ordered PbS0.4Se0.6(010) (space group Immm), 12.1-Å-thick slab
functional: DFT-LDA
EA: 3.57 eV

MgRh2 (space group Fd-3m), Pt substituting for Rh, 1 in 16
functional: v2-sregTM
density of states within about 0.4 eV of the Fermi energy: 0.929 states/eV per atom

SnGe5 (space group P1), neutral Ge monovacancy (VGe) (site 5 of 10), germanium-rich, 36 atoms/cell
functional: r²SCAN
energy of formation: 2.34 eV

Y2Se2Te (space group Immm), (100) surface, 8.4 Å film
functional: HSE
surface energy: 0.78 J/m^2